CdHgSSe [Pmm2] was studied in PBE0, where its calculated E_gap equals 1.54 eV.